Computed values

## layer of (001)-oriented m-HfO2 with an amorphous SiO2 underlayer, Hf atom (bonded to 5 O at 1.95 to 2.12 Å; 2.1 Å from the defect's centre; 1.7 Å into the monoclinic HfO2 from the interface) at an O vacancy (charge +2; 0.8 Å into the monoclinic HfO2 from the interface) in a stack
r2SCAN ΔSCF on HSE06 geometries results
remark: atoms' shifts narrowly missed their lab check; one small model of the interface; the frozen core made Hf's shifts 21% too large in test molecules; not converged with the cell's size
Hf 4f core-level shift (CLS) referenced to the mean binding energy within the m-HfO2 in the absence of the defect: 1.13 eV

## C (Fd-3m), interstitial C at the Lomer edge dislocation, Burgers vector 1/2⟨110⟩, line along ⟨110⟩, glide plane (001), core structure: 5/7 ring, one defect per 10.1 Å of line
HSE06 on r2SCAN geometries results
remark: not checked against measurements; the crystal between the cell's cores is strongly sheared
charge transition level ε(0/-1) in the bulk, relative to the VBM: 4.22 eV

## F_S in free-standing monolayer 2H-WS2 under 4% biaxial tensile strain
rev-vdW-DF2 results
remark: such values missed their lab check
(1+/0) CTL above the VBM: 0.39 eV
(1+/0) CTL below the CBM: 0.62 eV
vacuum-referenced (+1/0) charge transition level: -5.35 eV

## interstitial N atom beneath the Ru(10-11) surface, 7 N adatoms per cell (10.6 nm⁻²), the most weakly bound one moved to its preferred site between 2.15 and 4.3 Å deep while the rest remain adsorbed
RPBE on rescaled rev-vdW-DF2 geometries results
remark: the same calculation in rev-vdW-DF2 missed its lab check on pure metals; reference state: metastable, as a structure with two adatoms bonded lies lower
E − E(N on surface): 0.91 eV

## amorphous SiO2 bearing 2.1 trimethylsiloxy groups and 2.1 OH groups per nm², etch step (*O)3Si(OSi(CH3)3) + HF(g) + NH3(g) → (*O)2SiF(OSi(CH3)3) + *OH + NH3(g) (HF breaking the Si-O back bond, with NH3 as the proton's relay), at the Si atom initially coordinated to four O atoms at 1.59, 1.61, 1.65 and 1.65 Å, breaking the 1.61 Å bond, 1.45 nm² supercell
HSE06-D3(BJ)//r2SCAN+rVV10 with a CCSD(T) cluster correction results
remark: not checked against measurements; one patch of a glass that a learned potential made; one site of one small amorphous model
co-adsorption energy of the two reactant molecules (negative if bound): -1.24 eV
E_rxn (non-interacting products minus non-interacting reactants): -0.07 eV
relative energy of the adsorbed product state (separated reactants = 0): -0.65 eV

## amorphous La2Si2O7 with one added La atom, net charge +3, Fermi energy at midgap, cell average over ground-state sites
r2SCAN+rVV10 on r2SCAN geometries results
remark: not checked against measurements; a learned potential made the glass
solution energy with respect to elemental bulk La: -5.20 eV
dissolution energy with respect to a free La atom: -9.42 eV

## sapphire (Al2O3), Hf incorporated on the Al sublattice complexed with Zn incorporated on the Al sublattice, charge +1, spin 1/2, about C1 symmetry, nucleus: Hf with 6 O at 1.99 to 2.09 Å, part of the defect, 3.98 Å from the atom with the most spin
PBEsol on HSE06 geometries results
remark: HSE06, which gave the structure, may spread the hole too far; the isotropic part lacks core polarization
isotropic component of the ¹⁷⁷Hf hyperfine tensor: -3.94 MHz
¹⁷⁷Hf anisotropic hyperfine parameter b (A∥ = a + 2b): 0.31 MHz

## hydrogen-passivated germanium (110) surface, reaction GaCH3(g) + H* → GaH(CH3)* (insertion in a surface bond) at a surface Ge atom, in-plane supercell area 1.36 nm²
transition-state theory on r2SCAN+rVV10 results
remark: not checked against measurements
log10(rate/s⁻¹) per free site from the gas at 1 Torr, 300 °C: 1.7
log10(rate/s⁻¹) per free site from the gas at 1 Torr, 400 °C: 1.8
log10(rate/s⁻¹) per free site from the gas at 1 Torr, 500 °C: 1.9
base-10 logarithm of the rate constant (s⁻¹) at 300 °C, with the adsorbed state as the initial state: 9.0
base-10 logarithm of the rate constant (s⁻¹) at 400 °C, with the adsorbed state as the initial state: 9.5
base-10 logarithm of the rate constant (s⁻¹) at 500 °C, with the adsorbed state as the initial state: 9.9

## diamond cubic Si (Fd-3m), S on Si's site next to Te on Si's site, charge +1, spin 1/2, about Cs symmetry
PBEsol on HSE06 geometries results
remark: probably depends on the cell's size; sensitive to the k-mesh
spin population summed over all S atoms: 0.03 electrons
spin population summed over all Si atoms: 0.96 electrons
spin population summed over all Te atoms: 0.01 electrons

## AuAl2 (Fm-3m), Mn on Au's site, rich limits set by the pure elements or spontaneous vacancies, ignoring other compounds
RPBE on r2SCAN geometries results
remark: not checked against measurements
dissolution energy of Mn from bulk Mn (Au-rich): 1.71 eV
dissolution energy of Mn from bulk Mn (Al-rich): 0.46 eV

## volume diffusion of tantalum in molybdenum
DFT (r2SCAN) results
remark: this method missed its lab check
Q_d, including any defect formation: 4.49 eV

## free-standing (100) slab of tetragonal (P42/nmc) HfO2 with 8 cation layers, indexed with a = 3.6 Å, b = 3.6 Å, c = 5.2 Å, coverage of 4 H2O per 37 Å² on each surface
PBEsol on r2SCAN+rVV10 geometries results
remark: not checked against measurements; it may have no barrier to the lower form; some molecules are loosely bound and turn easily; sensitive to the arrangement of H; only metastable
size of the vacuum-level shift from one face to the other: 0.05 eV